{"formula": "CaSrPBr", "sg": "P4/mmm, no. 123", "xc": "PET-MAD-S 1.6 (machine-learned potential)", "remark": "without LO-TO splitting", "highest optical phonon frequency at Γ [cm-1]": 219}
{"formula": "Zr₂Hf₂C₃N", "sg": "R3̄m, no. 166", "case": "-1% (0001) biaxial strain", "xc": "r²SCAN", "strain component in the direction normal to (0001) [%]": 0.500}
{"formula": "CaB₂PtO₆", "sg": "R3̄, no. 148", "case": "+1.5% biaxial strain in (101̄0), no Poisson relaxation", "xc": "SCAN", "strain-induced change in total energy [meV/atom]": 4.497, "average in-plane normal stress (+ tensile, − compressive) [GPa]": 4.550}
{"formula": "WLuAs₃", "sg": "R3̄c, no. 167", "case": "pressure: 8 GPa", "xc": "GGA-PBEsol", "average volume per atom [Å^3/atom]": 19.3}
{"formula": "YLaO₃", "sg": "P3̄m1, no. 164", "xc": "GGA-PBEsol", "remark": "without LO-TO splitting", "highest optical phonon frequency at Γ [cm-1]": 543}
{"formula": "SnSi₃C₂Ge₂", "sg": "Pmm2, no. 25", "xc": "LDA", "N(E) within ~0.2 eV of EF [states/eV per atom]": 0.221}
{"formula": "TaW2", "sg": "I4/mmm", "xc": "GGA-PBEsol", "lowest optical-branch frequency at the BZ center (negative for an imaginary mode) [cm-1]": 162.6}
{"formula": "MoP", "sg": "P63/mmc", "case": "started as wurtzite", "xc": "GGA-PBEsol", "N(E) within ~0.2 eV of EF [states/eV per atom]": 0.975, "average electron speed at the Fermi level [10⁵ m/s]": 3.835, "energy per atom referenced to the WC-type structure [meV/atom]": 675.2}
{"formula": "InMn₂NaTe₄", "sg": "I4̄2m, no. 121", "case": "uniaxial strain ∥ [110]: +4.5%, transverse dimensions constant", "xc": "r²SCAN", "remark": "doubtful", "hole conductivity effective mass (directional harmonic mean) [m_0]": 3.871}
{"formula": "CPH₆F", "case": "2D sheet", "xc": "TPSS", "remark": "doubtful", "electron affinity [eV]": 2.48}
{"formula": "TiMg₂GeO₆", "sg": "R3, no. 146", "case": "+0.5% (0001) biaxial strain", "xc": "GGA-PBE", "strain component in the direction normal to (0001) [%]": -0.304}
{"formula": "GeSi₁₁", "sg": "P3m1, no. 156", "xc": "MACE-MPA-0 (machine-learned potential)", "remark": "without LO-TO splitting", "highest optical phonon frequency at Γ [cm-1]": 415}
{"formula": "Mo₂SeTe₃", "sg": "P3m1, no. 156", "case": "+2% uniaxial deformation along [112̄0]", "xc": "GW (G0W0 from PBE)", "computed direct gap Eg,dir [eV]": 1.124}
{"formula": "4H-SiC", "case": "+1% uniaxial deformation along [112̄0]", "xc": "GGA-PBEsol", "strain-induced change in total energy [meV/atom]": 1.295, "σ (uniaxial, tension positive) [GPa]": 4.532}
{"formula": "Ru", "sg": "Fm-3m", "xc": "GGA-PBE", "bulk modulus B0 [GPa]": 309, "measured": "Ru (P63/mmc): bulk modulus 320.8 GPa (298 K, isothermal)"}
{"formula": "KRbFBr", "sg": "Pmmm", "case": "at 1 GPa", "xc": "HSE06@PBE", "computed VBM–CBM gap [eV]": 5.89}
{"formula": "In2PAs", "sg": "P-4m2", "xc": "GW (G0W0 from PBE)", "computed VBM–CBM gap [eV]": 0.58}
{"formula": "BaPbTi2S6", "sg": "P4/mmm", "xc": "GGA-PBE", "N(E) within ~0.2 eV of EF [states/eV per atom]": 0.268}
{"formula": "wurtzite BP", "xc": "LDA", "C33 [GPa]": 482.1, "C44 [GPa]": 137.8, "νH": 0.138, "empirically predicted hardness HV [GPa]": 25.53, "aggregate compressional wave velocity VP [km/s]": 11.47, "S-wave velocity of the polycrystalline material [km/s]": 7.434, "measured": "BP (F-43m): Poisson's ratio 0.19; BP (cubic, F-43m): Knoop hardness 3200 kgf/mm² (298 K)"}
{"formula": "Zn₆CdBeS₈", "sg": "P4̄2m, no. 111", "xc": "GGA-PBE", "static dielectric constant ε0": 9.4}
{"formula": "Zn₂Mg₅O₇", "sg": "C2/m, no. 12", "case": "+1.5% (100) biaxial strain", "xc": "GGA-PBE", "remark": "doubtful", "hole conductivity effective mass (directional harmonic mean) [m_0]": 1.431}
{"formula": "MnBi", "sg": "P63/mmc", "case": "spins alternating (10-10) planes", "xc": "RPBE", "remark": "doubtful: it includes the strain energy of another functional's geometry", "energy relative to the FM-initialized state [meV per Mn atom]": 178.6}
{"formula": "NbTaN₂", "sg": "P3m1, no. 156", "case": "-2% uniaxial deformation along [112̄0]", "xc": "AM05", "N(E) within ~0.4 eV of EF [states/eV per atom]": 0.183}
{"formula": "Cs2HgS", "sg": "Fm-3m", "xc": "GGA-PBEsol", "ΔHf [eV atom⁻¹]": -0.71}